First-principles data

1. reaction Al(iPr-amd)(C2H5)2* → Al(C2H5)2* + iPr-amd* on Al-terminated θ-CuAl2(001), iPr-amd: N,N'-diisopropylacetamidinate: RPBE//rev-vdW-DF2 (remark: the saddle has no imaginary mode on a rigid slab; DFT didn't follow the whole path; the reactant is unbound in this method, so this means little) intrinsic activation energy of the surface step, from the adsorbed reactant 0.88 eV
2. bond scission of adsorbed MoH(CO)₃ that gives Mo(CO)₃* and H* on molybdenum (110): optB88-vdW//rev-vdW-DF2 (remark: the same calculation in rev-vdW-DF2 missed its lab check) intrinsic activation energy of the surface step, from the adsorbed reactant 0.30 eV
3. bond scission of adsorbed HCO that gives CO* and H* on rhodium (111): rev-vdW-DF2 (remark: this method missed its lab check) intrinsic activation energy of the surface step, from the adsorbed reactant 0.34 eV
4. dissociation of adsorbed CH₃NH into adsorbed CH₂NH and H on Mo/N-terminated β-Mo₂N(001): rev-vdW-DF2 (remark: this method missed its lab check) intrinsic activation energy of the surface step, from the adsorbed reactant 0.69 eV